Simulation summary

a-In-Zn-O (cation ratio In:Zn = 1:1), O atom (bonded to 3 In and 1 Zn at 1.94 to 2.55 Å), defect-free quenched configuration #5
functional: r²SCAN with semicore states
remark: such values missed their lab check; a learned potential made the glass
C_Q(¹⁷O): -1.38 MHz

OH-functionalized amorphous SiO₂ (4.1 groups/nm²), reaction O-H* + O-Al(NMe2)2* → (O)2Al(NMe2)* + HNMe2 (later ligand exchange; following O-H* + Al(NMe2)3 → O-Al(NMe2)2* + HNMe2; the grafted Al is bonded to one O and one OH of the surface), in-plane supercell area of 1.45 nm²
functional: r²SCAN+rVV10
remark: may be largely strain; one patch of a glass that a learned potential made
ΔZPE of the reaction to the separated products: -0.01 eV

β-Si3N4(0001) with 6.0 NH2 and 6.0 NH per nm², O atom (in C4FeO4; bonded to C; one of 4 alike) of the adsorbed product of the step Fe(CO)5 → Fe(CO)4* + CO, coverage 0.67 per nm²
functional: r²SCAN+rVV10
remark: the product may have lower forms
d(O–C): 1.16 Å
height z (z = 0 at the top heavy atom of the adsorbate-free surface): 2.2 Å

(2×1) phase of Cl-covered Ge(001), reaction PH3(g) + Cl* → PH2* + HCl(g) (exchange with a surface group; the two bonds swap partners) at a surface Ge atom, A = 2.56 nm² per surface cell
functional: RPBE//r²SCAN+rVV10
remark: not checked against measurements
Ea from the adsorbed state: 0.80 eV
transition state energy with respect to the isolated reactants: 1.24 eV
reverse reaction barrier relative to the adsorbed product state: 0.33 eV
ΔE‡_overall, largest rise from any state to a subsequent one, desorption step included: 1.24 eV